First-principles data

amorphous Si2N2O, reaction Si-O + HF → Si-F + H-O of one molecule with one Si-O bond, at one 1.64 Å bond picked as typical, with the attacked Si bonded to 1 O and 3 N, and the leaving O to 2 Si at an angle of 114° to the bond
functional: PBE0-D3(BJ) on r2SCAN+rVV10 geometries
remark: barely checked against measurements; a learned potential made the glass; probably about 0.2 eV too low, to judge by coupled cluster on molecules; the attacked bond doesn't fully break
transition-state energy relative to the gas-phase molecule and pristine glass: 1.87 eV
reaction barrier measured from the molecule's most stable state beside the bond: 1.89 eV

ScCu2Si2 (space group I4/mmm, #139), J ⟂ [1-10] within the (110) surface plane, single crystal, Fuchs-Sondheimer-type diffuse surfaces with p = 0
functional: r2SCAN + a Boltzmann size-effect model
remark: not checked against measurements; its bulk resistivity comes from a calculation that missed its lab check
line resistivity at 295 K (5 nm CD, aspect ratio 1): 48.9 μΩ cm
line resistivity at 295 K (10 nm CD, aspect ratio 1): 29.4 μΩ cm
line resistivity at 295 K (20 nm CD, aspect ratio 1): 19.6 μΩ cm

N DB with three Ga back bonds near the Si3N4/GaN interfaces on the polar faces, 0.8 Å into the GaN from interface 2, the N face, (000-1), of GaN against Si3N4, total charge 0, reaction: N-H + H′2 → N-H′ + HH′
functional: RPBE
remark: one path at one site in one model; an end point may not be fully relaxed; more than one step, with one saddle converged; not checked against measurements
back-reaction barrier, Eb,rev: 0.60 eV

otherwise H-terminated Ge(110), band of the Ge-H stretch of GeH bonded to three Ge (one mode per cell) at the reacting site before the step SiH4(g) → SiH3* + H* (at two bonded surface atoms (bare Ge and bare Ge)), 1.4 nm² per periodic cell
functional: DFT (PBEsol)
harmonic frequency: 1958 1/cm

amorphous indium gallium zinc oxide with an atomic ratio of In:Ga:Zn = 4:1:1, In atom (bonded to 6 O at 2.06 to 2.53 Å), non-defective cell, melt-quench realization 1
functional: r2SCAN with semicore states
remark: such values missed their lab check, which had only other elements; a learned potential made the glass
C_Q(¹¹⁵In): -144 MHz

the gas-phase dissociative electron attachment e⁻ + LaBr2(NH2) → LaBr2 + NH2⁻
functional: B2GP-PLYP-D3(BJ)//ωB97X-D3(BJ)
remark: not checked against measurements
thermodynamic threshold energy at 0 K: 3.48 eV

amorphous gallium-zinc oxide (1:1 Ga:Zn), Zn atom (neighbours O at 1.92, 1.93, 1.97 and 2.02 Å; nearest metal Ga at 2.93 Å; 4.9 Å from the defect) at an O vacancy holding one H (charge 0; as H on metal; the missing O was bonded to 2 Ga and 1 Zn; nearest metals Ga at 1.9 Å, Ga at 1.9 Å, Zn at 2.0 Å, Ga at 3.6 Å and Ga at 3.6 Å)
functional: DFT (r2SCAN)
remark: not checked against measurements; a learned potential made the glass; it may ionize in a larger cell; the isotropic part lacks core polarization; this form is never the stable one in HSE06
isotropic value of the ⁶⁷Zn hyperfine A tensor: 17.1 MHz
smallest-magnitude ⁶⁷Zn A-tensor principal component: 16.2 MHz
principal ⁶⁷Zn hyperfine coupling constant of intermediate magnitude: 16.8 MHz
zinc-67 principal hyperfine parameter A of largest magnitude: 18.4 MHz

the Σ65 (810)[001] symmetric tilt grain boundary in fcc Al
functional: DFT (PBEsol)
remark: not checked against measurements
W_sep: 1.78 J m⁻²

amorphous indium gallium zinc oxide with an atomic ratio of In:Ga:Zn = 2:2:1, Ga atom (bonded to 4 O; 3.71 Å from the defect) at interstitial H (charge -1; as H on metal; nearest metals In at 1.9 Å, In at 2.0 Å, Ga at 2.8 Å, Ga at 3.0 Å and In at 3.3 Å)
functional: LAK on r2SCAN geometries
remark: such values missed their lab check; a learned potential made the glass; usually not the lowest form at this charge
C_Q(⁷¹Ga): 20.2 MHz

InGaZnO4 in the amorphous phase, Zn atom (bonded to 4 O; to 5 O without the defect; 2.50 Å from the defect) at an O vacancy holding one H (charge -1; as H on metal; the missing O was bonded to 2 Ga and 1 Zn; nearest metals Ga at 1.9 Å, Zn at 2.5 Å, Ga at 2.9 Å, Ga at 3.1 Å and In at 3.6 Å)
functional: LAK on r2SCAN geometries
remark: such values missed their lab check; a learned potential made the glass; metals trap two of the electrons, and in HSE06 such forms are almost never as stable as charge +1; includes a lasting rearrangement of the glass
⁶⁷Zn quadrupole coupling C_Q (eQV_zz/h): 22.4 MHz

gas-phase oxidative addition Mo(CH2CHCH2)Cp(CO) + CH3OH → MoH(CH2CHCH2)(CH3O)Cp(CO)
functional: transition-state theory with Eckart tunneling on PBE0-D3(BJ)//ωB97X-D3(BJ)
remark: the same calculation in ωB97M-V missed its lab check on rates; part of the path wasn't followed, so the barrier may be higher; may be far slower at low pressure
base-10 logarithm of the limiting high-pressure rate constant k∞ in cm³ molecule⁻¹ s⁻¹ at 100 °C: -16.3
base-10 logarithm of the limiting high-pressure rate constant k∞ in cm³ molecule⁻¹ s⁻¹ at 200 °C: -16.1
base-10 logarithm of the limiting high-pressure rate constant k∞ in cm³ molecule⁻¹ s⁻¹ at 300 °C: -15.9
base-10 logarithm of the limiting high-pressure rate constant k∞ in cm³ molecule⁻¹ s⁻¹ at 400 °C: -15.7

gaseous AsH(vinyl), name: hydrido(vinyl)arsenic
functional: binary-encounter-Bethe (BEB) theory on Hartree-Fock orbitals with an ωB97M-V threshold
remark: not checked against measurements
electron-impact TICS at 10 eV: 0.290 Å²
electron-impact TICS at 12 eV: 0.883 Å²
electron-impact TICS at 15 eV: 2.20 Å²
electron-impact TICS at 20 eV: 4.25 Å²
electron-impact TICS at 30 eV: 7.04 Å²
electron-impact TICS at 50 eV: 9.00 Å²

hydroxylated α-Al2O3(0001) (15.3 bridging OH/nm²), band of the antisymmetric C-H stretch of CH3 bonded to N (the higher in wavenumber of 2 such; 2 modes per cell) at the reacting site after the step O-H* + SiMe2(NMe2)2 → O-SiMe2(NMe2)* + HNMe2, 1.4 nm² per periodic cell
functional: rev-vdW-DF2
remark: such values missed their lab check in r2SCAN+rVV10; the product may have lower forms
mean harmonic wavenumber weighted by IR intensity: 3024 1/cm

body-centered cubic Mo, Si_{Mo}–Vac_{Mo} center, at the global minimum of its migration energy profile
functional: RPBE
remark: a rival form or path lies close; the same calculation in PBEsol missed its lab check
trace of the relaxation volume tensor: -8.9 Å3

reaction Ru(dmbd)(CO)3(g) + 3 CH3OH(g) → Ru(s) + dmbd(g) + 3/2 CO2(g) + 3 HCHO(g) + 3/2 CH4(g), dmbd: 2,3-dimethylbutadiene
functional: optB88-vdW//rev-vdW-DF2
remark: this method missed its lab check, putting depositions too far uphill
electronic contribution to the reaction energy: 1.03 eV
thermodynamic driving force as ΔG of reaction at 200 °C, each gas at 1 bar: -1.15 eV
thermodynamic driving force as ΔG of reaction at 300 °C, each gas at 1 bar: -1.53 eV
thermodynamic driving force as ΔG of reaction at 400 °C, each gas at 1 bar: -1.91 eV

the reaction 2 RuCp2(g) + 3 SiH3N(CH3)2(g) → Ru2Si3(s) + 3 CH3NCH2(g) + 10 C2H2(g) + 6 H2(g)
functional: CCSD(T) with measured sublimation enthalpies and rev-vdW-DF2's formation energy of the solid
ΔHr at 298 K: 19.43 eV

4H-SiC (space group P63mc), interstitial Ni, 4H polytype, charge +2, spin 1, about C3v symmetry
functional: DD-PBE0 on HSE06 geometries
spin population summed over all C atoms: 0.58 electrons
spin population summed over all Ni atoms: 1.20 electrons
spin population summed over all Si atoms: 0.22 electrons

rutile (TiO2), Fe_{Ti} center, charge +1, spin 3/2, about C2v symmetry, nucleus: O with 3 Ti at 1.88 to 2.20 Å, 4.34 Å from the atom with the most spin
functional: hybrid DFT (HSE06)
remark: this charge is never the stable one; the ground state is unsure
¹⁷O A-tensor eigenvalue of smallest magnitude: 0.05 MHz
intermediate-magnitude principal value of the ¹⁷O hyperfine tensor: -0.09 MHz
¹⁷O HFC principal value Aii (greatest in magnitude): 1.40 MHz
core contribution to the ¹⁷O Fermi contact term: -0.39 MHz

amorphous indium-gallium oxide (2:1 In:Ga), H atom (neighbours In at 1.89 Å (which has 5 O), In at 1.96 Å (5 O); nearest O at 2.48 and 2.60 Å) at an O vacancy holding two H (charge +2; as one H on metal and a hydroxyl; the missing O was bonded to 3 In and 1 Ga; nearest metals In at 2.1 Å, Ga at 2.1 Å, In at 2.4 Å, In at 2.6 Å and In at 3.3 Å)
functional: DFT (r2SCAN)
remark: such values missed their lab check, which had only other elements; a learned potential made the glass
NQCC C_Q for ²H: 0.039 MHz
quadrupole asymmetry parameter η: 0.85

the reaction TiBr4* + SiCl3* → TiBr3* + SiBrCl3* on Si/Ti-terminated C54-TiSi2(131) (axes a < b < c)
functional: r2SCAN+rVV10//rev-vdW-DF2
remark: this method puts whole depositions too far uphill
reaction energy for separately adsorbed reactants and products: 1.58 eV

bare monoclinic HfO2(001), F atom (bonded to 2 Hf of the surface) of reacted WF6 (split into F5OW (with O from the slab, on Hf) and F (on Hf)), coverage 0.95 per nm²
functional: PBEsol ΔSCF on r2SCAN+rVV10 geometries
remark: not checked against measurements; the surface is metastable, as it has a lower form; other products may be lower
F 1s binding energy shift relative to F bonded to W in gas-phase WF6: -2.42 eV

H/Pt(111) with 30.0 H atoms nm⁻² adsorbed on the originally clean surface, reaction H(g) → H(surface), 0.80 nm² slab cell
functional: rev-vdW-DF2//r2SCAN+rVV10
remark: r2SCAN+rVV10 missed its lab check; a rebuilt layer, which a real surface needn't reach; r2SCAN+rVV10's magnetism here may be an artefact
cumulative average reaction energy up to this coverage, starting from zero: -2.61 eV

beta-Si3N4, Vac_{N} center, charge +2, spin 1/2, on the N site with 3 Si at a mean 1.73 Å, about Cs symmetry, nucleus: Si with 3 N at 1.68 Å, 3.5 Å from the atom with the most spin
functional: hybrid DFT (HSE06)
remark: this charge is never the stable one; the isotropic part lacks core polarization
²⁹Si HFC Axx (principal value of smallest magnitude): -64.3 MHz
middle principal silicon-29 HFC value by magnitude: -64.5 MHz
largest-magnitude principal value of the ²⁹Si hyperfine tensor: -102 MHz

gaseous InMe2(SiH3)⁺, doublet, cation of: dimethyl(silyl)indium
functional: ωB97X-D3(BJ)
In–C distance (center to ligand): 2.099 Å
internuclear separation R(In–Si): 2.895 Å
C–In–C valence angle: 162 °
smallest ∠(C–In–Si): 97 °
maximum C–In–Si valence angle: 101 °